tetragonal AlAsS₄ in I4̄ / DFT-LDA (remark: doubtful: it relaxed to a cell whose proportions differ from the given one's by over 8%) / volume: 21.8 Å³ per atom
orthorhombic AlAsInSb in Pmm2, -2.4% biaxial strain in the (100) plane / DFT (PBEsol) / volume: 27.5 Å³ per atom
orthorhombic Ca₂CdO₃ in Immm / AM05 (remark: doubtful: it includes the strain energy of another functional's geometry) / formation energy: -2.29 eV per atom
rhombohedral Cd₃MgS₂Se₂ in R3m / r2SCAN+D3(BJ)-ATM / computed smallest direct gap: 1.372 eV
tetragonal CdSb₂ in I4₁22, +0.75% biaxial strain in the (110) plane / MACE-MPA-0 (machine-learned potential) (remark: without LO-TO splitting) / highest zone-center phonon: 152 cm⁻¹
In2SeS in P2/m / PET-OMAD-S (machine-learned potential) (remark: doubtful: it relaxed to a cell whose proportions differ from the given one's by over 8%) / lowest optical phonon at the zone centre (negative if imaginary): 34.78 cm⁻¹
orthorhombic Ba₂Ca₂CdS₆Zn in Amm2 / DFT (PBEsol) / mean electronic relative permittivity: 5.543 / long-wavelength refractive index (mean over directions): 2.354
BaSn2O3 in C2/c / DFT (PBEsol) (remark: without LO-TO splitting) / highest zone-center phonon: 597 cm⁻¹
Ca6Mg2Cu3Ag in I4mm / r2SCAN+SOC / volume: 25.6 Å³ per atom
orthorhombic O₄PdSr₂ in Cmmm / SevenNet-l3i5 (machine-learned potential) (remark: without LO-TO splitting) / highest zone-center phonon: 477 cm⁻¹
orthorhombic CuIrRuTa in Pmmm / DFT (PBEsol) / density of states within about 0.2 eV of the Fermi level: 0.884 states/eV per atom / mean Fermi velocity: 2.854 10⁵ m/s / shear modulus (Hill average): 121.4 GPa / Young's modulus (Hill average): 318.3 GPa / Drude plasma energy (mean over directions): 4.626 eV / resistivity times mean free path, ρλ (mean over directions): 9.138 10⁻¹⁶ Ω m²
BeHg4Se5 in I-4 / DFT-LDA (remark: doubtful: it includes the strain energy of another functional's geometry) / formation energy: -0.31 eV per atom